[r2SCAN] LaRhSiN (P4/nmm, no. 129): average DOS within approximately ±0.2 eV of the Fermi level = 0.332 states/eV per atom
[r2SCAN] PtAuGa2 (P-3m1, no. 164), palladium substitutional on gold, 1 out of 9: average DOS within approximately ±0.4 eV of the Fermi level = 0.332 states/eV per atom
[LDA] Mg2Ni3Si (R-3m, no. 166), neutral antisite magnesium on the nickel sublattice, 24-atom host supercell: average DOS within approximately ±0.4 eV of the Fermi level = 0.413 states/eV per atom
[HSE06] RhNiSi2 (P4mm, no. 99), cobalt substitutional on nickel, 1 out of 8: average DOS within approximately ±0.4 eV of the Fermi level = 0.289 states/eV per atom
[LDA] Al2Te2BrI (Cm, no. 8), bismuth substitutional on tellurium (site 1 of 2), 1 out of 12 (remark: doubtful): substitution energy = 1.97 eV
[vdW-DF2] Na4GaI5 (010) surface (C2/m, no. 12), 9.1 Å thick film: electron affinity = 2.30 eV
[PBEsol] SrLa2Cu6 (10-10) surface (P6/mmm, no. 191), 6.4 Å thick film: surface energy = 1.27 J/m2
[HSE06] La2IrAu3Ga4 (P-4m2, no. 115), neutral gold vacancy (5-fold site), 30 atoms per supercell, pure elements as reference (remark: doubtful: it includes the strain energy of another functional's geometry): formation enthalpy = 1.84 eV
[PBEsol] NiSn (P63/mmc): average DOS within approximately ±0.4 eV of the Fermi level = 0.473 states/eV per atom
[SevenNet-l3i5 (machine-learned potential)] Zr2PdGa (P4/mmm, no. 123) (remark: doubtful: it relaxed to a cell whose proportions differ from the given one's by over 8%): bulk modulus B = 123 GPa
[HSE06+D3(BJ)] Mg2AlGaTe2Se3 (C2/m, no. 12) (remark: doubtful: it includes the strain energy of another functional's geometry): alloy formation enthalpy from the P-3m1 parent compounds Mg2Ga2Te2Se3 and Mg2Al2Te2Se3 = 0.221 meV atom⁻¹
[TM] Zr3C2N, (10-10) film, about 8 Å thick ({211} on the underlying cubic axes): average DOS within approximately ±0.2 eV of the Fermi level = 0.606 states/eV per atom
[revTPSS] C14 Be2W (P63/mmc), Ta substituting for W, 1 in 12: average DOS within approximately ±0.4 eV of the Fermi level = 0.264 states/eV per atom
[SCAN+rVV10] Hf2Cr3Si (P63/mmc), Y substituting for Hf, 8.33% Y: average DOS within approximately ±0.4 eV of the Fermi level = 0.897 states/eV per atom
[PET-OMat-S (machine-learned potential)] Ni4In3Bi3 (Pm, no. 6): formation energy from the elements = 0.04 eV/atom
[SCAN] K2Cd2STeSe (Cm) (remark: doubtful: it includes the strain energy of another functional's geometry): formation energy from the elements = -0.98 eV/atom
[PBEsol] ScHf3Pt2, (110) film, about 8 Å thick (on the ordered crystal's own axes), with Y for the outermost Sc: work function φ = 3.15 eV
[HSE06] CsH2I (Pmmn): theoretical smallest direct gap = 5.592 eV, median optical transition energy E_med = 8.801 eV
[HSE06] Li2CdSiO4 (Pmn2_1, no. 31), boron substitutional on silicon, 1 out of 4: theoretical largest spacing between adjacent energy levels near the Fermi level = 2.575 eV, theoretical occupied-unoccupied gap = 1.539 eV, total magnetic moment per cell = 1 μ_B, largest atomic spin magnetic moment = 0.501 μ_B
[PBEsol] Sc5PtAu4 (P4/mmm), (101) surface, 9.9 Å film: average DOS within approximately ±0.2 eV of the Fermi level = 0.781 states/eV per atom
[PBEsol+DMFT] Hf4Ti3N7 (R3m): maximum PM-phase persistent d-shell moment = 0.126 μ_B, instantaneous d-shell moment (maximum over sites) = 1.456 μ_B
[optB88-vdW] ZrMn6GaGe5 (P-6m2), Si substituting for Ge (site 4 of 4), 1 in 15 (remark: doubtful: it includes the strain energy of another functional's geometry): substitution energy = -0.07 eV
[vdW-DF-C09] BaMgCu (100) surface (P4/nmm, no. 129), 10.8 Å thick film: work function φ = 1.97 eV
[rev-vdW-DF2] Hf6Zr2N (Fm-3m), neutral Hf vacancy, 36-atom cell: average DOS within approximately ±0.4 eV of the Fermi level = 1.048 states/eV per atom